Q: What does DFT-PBEsol give for GeSi3O8 (space group P312) (P312 order with 38% unlike pairs)?
A: The energy per atom referenced to the P3 atomic arrangement is -0.548 meV/atom.